CaCu9Cd2, (100) film, about 8 Å thick, with Hg for the outermost Cd by HSE06 -> WF 4.34 eV
Ag3O4, (010) film, about 9 Å thick, with S for the outermost O by PBEsol+D3(BJ) -> WF 5.75 eV
MgLaSn (space group #129), (100) slab, film thickness 9.2 Å by PBEsol -> WF 3.44 eV
ordered GaP0.5As0.5, (0001)-oriented film, ca. 13 Å thick by PBEsol -> WF 4.18 eV
NaCl-type plutonium monobismuthide, (110) slab, film thickness 6.7 Å by PBEsol (remark: not the ground state) -> WF 3.61 eV
TiNbMoCo (space group #44), (100) slab, film thickness 9.6 Å by HSE06 -> WF 3.91 eV
Pu2Ni2Sn (space group #127), (100) slab, film thickness 7.0 Å by optPBE-vdW (remark: not the ground state) -> WF 3.20 eV
Ba2Sc2Sb2P (space group I4/mmm), (100) surface, 9.8 Å film by HSE06 -> WF 2.46 eV
TiCoSi4 (space group #166), (11-20) slab, film thickness 7.2 Å by PBEsol -> WF 4.63 eV
Mg2LaAu4Zn (space group #166), (10-10) slab, film thickness 6.5 Å by r2SCAN -> WF 3.50 eV
FeIr2 (space group C2/m), (100) surface, 9.3 Å film by PBEsol (remark: not the ground state) -> WF 5.21 eV
PtNi2Si3 (space group #160), (11-20) slab, film thickness 7.4 Å by PBEsol (remark: doubtful: the cells may differ in a second way, such as a distortion that only some of them made, so their differences needn't come from the stated change) -> WF 4.88 eV
Pt2Ni3Al5 (space group #123), (110) slab, film thickness 4.2 Å by PBEsol -> WF 4.91 eV
AgIn8 (space group #139), (101) slab, film thickness 8.2 Å by r²SCAN+SOC (remark: doubtful: the cells may differ in a second way, such as a distortion that only some of them made, so their differences needn't come from the stated change) -> WF 3.85 eV
PtTa2S2Se4, P-for-Se substitution (P_Se) (3-fold site) in a sheet, x_P = 8.33% by AM05 (remark: doubtful) -> WF 5.43 eV
ordered Ba0.75Ca0.25 (space group #123), (110) slab, film thickness 10.1 Å by optB88-vdW -> WF 2.67 eV
TiAl3N4 (space group I4/mmm), (100) surface, 10.3 Å film by PBEsol -> WF 2.31 eV
Sc3BiTe2 (space group #71), (001) slab, film thickness 18.6 Å by HSE06 -> WF 3.06 eV
Rh2B, (001)-oriented film, approximately 8 Å thick, with Au on the outermost Rh sites by vdW-DF3-opt2 -> WF 5.36 eV
Co2PtPd (space group #123), (110) slab, film thickness 7.5 Å by HSE06 (remark: doubtful: the cells may be in different spin or electronic states, so their differences needn't come from the stated change) -> WF 4.60 eV
HfIrCoIn (space group #216), (110) slab, film thickness 9.0 Å by r2SCAN (remark: doubtful) -> WF 4.21 eV
HfTa2MoC3 (space group #160), (11-20) slab, film thickness 7.8 Å by HSE06 -> WF 3.84 eV
MoO2Cl2, N substituting for O (site 2 of 2) in a sheet, 25% N by LAK -> WF 7.94 eV
Mg2Cr2O7 (space group #12), (110) slab, film thickness 4.9 Å by LDA -> WF 5.10 eV
CuAl8, (100)-oriented film, roughly 8 Å in thickness, a {110} face of the cubic parent, outermost aluminum substituted with gallium by HSE06 -> WF 3.95 eV
Ca2LaY (space group #99), (110) slab, film thickness 7.9 Å by vdW-DF-cx -> WF 1.75 eV
Pt3Pd7 (space group #12), (100) slab, film thickness 13.7 Å by r²SCAN+SOC -> WF 4.97 eV
LaZrPd2Sb2 (space group P-3m1), (11-20) surface, 9.1 Å film by TM -> WF 3.67 eV
tin(IV) selenide (SnSe2), Bi-for-Se substitution (Bi_Se) in a sheet, 1 in every 24 substituted by HSE06 (remark: doubtful) -> WF 5.88 eV
Ta3Nb4Co6 (space group #166), (10-11) slab, film thickness 12.6 Å by HSE06 -> WF 4.15 eV
MgSc3Pd2, (110)-oriented film, approximately 12 Å thick, with Cd on the outermost Mg sites by HSE06 -> WF 3.51 eV
Zr2Sn, (100)-oriented film, approximately 8 Å thick, with Ge on the outermost Sn sites by HSE06 -> WF 3.17 eV